First-principles data

GFN1-xTB (tight binding) predicts that B4P2AsSb (space group P-4m2) has a bulk modulus of 148 GPa. DFT-PBEsol predicts that InAu5 (space group R32) has a bulk modulus of 152 GPa. DFT (LDA) predicts that ScYS2 (space group P4/mmm) has a bulk modulus of 112 GPa. PET-OMat-S (machine-learned potential) gives Al3CuMg3Si2 (space group P-62m) a bulk modulus of 74 GPa. DFT-PBEsol gives Li2AlIrO4 (space group P2/m) a bulk modulus of 137 GPa. EAM (force field) predicts that Cu2WTa (space group Pm) has a bulk modulus of 125 GPa. DFT-PBEsol predicts that ordered ScSe0.5S0.5 (space group R-3m) has a bulk modulus of 98 GPa. DFT-PBEsol gives Cd5BeTe6 (space group R3) a bulk modulus of 42 GPa.